DFT results

[vdW-DF-C09] TaMoTe4 [P-6m2], neutral Te-on-Mo antisite, 24-atom cell, from the pure elements (remark: doubtful: it includes the strain energy of another functional's geometry): formation energy E_f = 3.5 eV
[vdW-DF-cx] Li4SrN2 [I41/amd] (remark: doubtful: it includes the strain energy of another functional's geometry): E_f = -0.5 eV/atom
[PET-MAD-S 1.6+D3(BJ) (machine-learned potential)] Hg4TeSe3 [P-43m]: isotropic shear modulus μ (Hill approximation) = 11.79 GPa, VRH-averaged elastic modulus E = 32.61 GPa, max. Γ phonon freq. (computed cell) = 166.2 cm-1, ΔE_mix vs. F-43m HgTe and F-43m HgSe = 7.306 meV/atom, νH = 0.382, longitudinal wave speed cL in a polycrystal = 2.799 km/s
[DFT (r2SCAN)] As4 Ge3 [#215]: longitudinal wave speed cL in a polycrystal = 4.423 km/s, transverse wave speed cT in a polycrystalline solid = 2.592 km/s, Debye temperature (elastic) = 299.4 K
[DFT (PBE)] Ni, (11-20) film, roughly 8 Å in thickness, outermost Ni sites occupied by Fe: total magnetic moment per atom = 1.5 μB per atom
[DFT (PBEsol)] α-Ga2O3 [R-3c], (0001) surface, 9.0 Å film: E_vac − E_VBM = 6.9 eV
[PBE+D3(BJ)] ordered Zr0.5Ti0.5Te2 [#10], sheet, layer count 3: E_vac − EF = 4.9 eV
[SCAN] BaBiO2Br [I4mm], (100) surface, 6.1 Å film: computed energy band gap = 1.8 eV
[DFT (PBEsol)] As1 Ga1 (0001) [#166], film 6.7 angstroms in thickness: surface energy γ = 0.8 J m⁻²; vs lab value: As1 Ga1 (zinc-blende, F-43m): surface energy 0.86 J/m² ((110) face)
[PBE+D3(BJ)] Bi4 Sb2 Te9 [#12], sheet, layer count 2: E_vac − E_VBM = 4.9 eV
[DFT (PBE)] NaCl-type YSb (001), film 9.2 angstroms in thickness: DOS within ~0.2 eV of EF = 0.137 states/eV per atom
[DFT (PBEsol)] RuCo [R-3m], (11-20) surface, 3.9 Å film (remark: not the ground state): nearest-neighbor distance averaged over all atoms = 2.390 angstrom, film thickness measured between the outermost atomic centers = 2.407 angstrom, separation of the closest pair of atoms = 2.277 angstrom